DFT-HSE06 predicts that Sn$_3$Ge$_5$Se$_8$ [Cm, monoclinic] has a computed bandgap energy of 1.30 eV. DFT-HSE06 predicts that the (100) surface of Mn2AlSi [I4/mmm] (5.6 Å film) has a computed bandgap energy of 0.00 eV. DFT-HSE06 gives the (11-20) surface of LaSc2NO2 [P-3m1] (4.8 Å film) a computed bandgap energy of 0.00 eV. HSE12s+SOC gives Pt$_2$Mg$_3$ [C2/m, monoclinic] a computed bandgap energy of 0.00 eV. HISS predicts that a (010)-oriented surface of Y$_3$Pt$_2$Ni [P2$_1$/m, monoclinic] (8.7 Å film) has a computed bandgap energy of 0.00 eV. EV93 predicts that Cr3FeCo4 [Fmm2] has a computed bandgap energy of 0.00 eV. DFT-r2SCAN gives a (101) slab of WGe$_2$ (tungsten digermanide) (about 12 Å thick, with Al for the outermost Ge) a computed bandgap energy of 0.00 eV. GW (G0W0 from r2SCAN) gives Ca6HfSe2S6 [Fm-3m] a computed bandgap energy of 4.10 eV. DFT-HSE06 gives the (010) surface of MgZrNi2 [Amm2] (8.4 Å film) a computed bandgap energy of 0.00 eV. DFT-HSE06 predicts that Ti4C2SSe [P-6m2] has a computed bandgap energy of 0.00 eV. DFT-HSE06 predicts that a (100)-oriented surface of Cs$_2$AgAuCl$_2$Br$_4$ [I4/mmm, tetragonal] (15.1 Å film) has a computed bandgap energy of 1.89 eV. evGW0@PBEsol gives α-ruthenium tetraphosphide a computed bandgap energy of 0.97 eV. Measurements on it find a band gap of 0.38 eV (r, CdP4 type, powder, 300 to 500 K, thermal gap, twice the resistivity activation energy, resistivity vs temperature). DFT-PBEsol predicts that Zr3O2 [R-3c] has a computed bandgap energy of 0.00 eV. SOGGA predicts that a (010)-oriented surface of Ca$_3$Al$_2$Ge$_4$ [C2/m, monoclinic] (8.2 Å film) has a computed bandgap energy of 0.00 eV. DFT-HSE06 predicts that a (100)-oriented surface of Ni$_2$SnSb [Pmmn, orthorhombic] (11.9 Å film) has a computed bandgap energy of 0.00 eV. BEEF-vdW gives the (110) surface of Mg4HfAg5 [P4/mmm] (9.0 Å film) a computed bandgap energy of 0.00 eV. DFT-r2SCAN predicts that Co$_2$Pt$_2$Ni$_3$ [R$\bar{3}$m, rhombohedral] has a computed bandgap energy of 0.00 eV. DD-RSH-CAM predicts that KLaZr$_2$O$_6$ [C2/m, monoclinic] has a computed bandgap energy of 6.86 eV. HSEsol gives a (001) slab of CsNaZnS$_2$ (about 8 Å thick (on the ordered crystal's own axes), with O for the outermost S) a computed bandgap energy of 3.09 eV. mBEEF gives a (010)-oriented surface of La$_2$IrPd [Amm2, orthorhombic] (3.9 Å film) a computed bandgap energy of 0.00 eV. PBE0@PBE gives a (11$\bar{2}$0)-oriented surface of NaInSe$_2$ [R$\bar{3}$m, rhombohedral] (4.0 Å film) a computed bandgap energy of 3.72 eV. DFT-HSE06 gives Sr4Ag3AuBi4 [P-43m] a computed bandgap energy of 0.00 eV. WC gives Sc2Zn2Si [C2/m] a computed bandgap energy of 0.00 eV. DFT-PBEsol gives Ta$_2$V$_2$C$_3$ [P$\bar{1}$, triclinic] a computed bandgap energy of 0.00 eV.